DFT results

| Formula | Space group | Method | Volume [Å³ per atom] |
|---|---|---|---|
| Ti3Cu4SiGe | P-6, No. 174 | PET-OMAD-S (machine-learned potential) | 13.5 |
| PbHfSe3 | Amm2 | LDA | 27.5 |